At the PBE0-1/3 level, triclinic CsRbSb2STe3 [P1, #1] shows a theoretical bandgap of 2.92 eV.
According to SG4, rhombohedral GaAl5N5P [R3, #146] has a theoretical bandgap of 2.09 eV.
According to r²SCAN+rVV10, HfZrTiSe6 [P3m1] (on the lattice of HfZrTiS6) has a theoretical bandgap of 0.00 eV.
At the vdW-DF-C09 level, CsBiTe2 [R3m] shows a theoretical bandgap of 1.03 eV.
According to DD-r²SCANH+SOC, orthorhombic SrBi2S4 [Cmcm, #63] has a theoretical bandgap of 0.91 eV.
At the sX-LDA level, cubic WMo2Cr [F-43m, #216] shows a theoretical bandgap of 0.00 eV.
According to PBEsol+DMFT, tetragonal CoAgSn4 [P4/mmm, #123] (in the unit cell of CoCuSn4) has a theoretical bandgap of 0.00 eV.
At the LAK level, VPt3 [Pm-3m] shows a theoretical bandgap of 0.00 eV.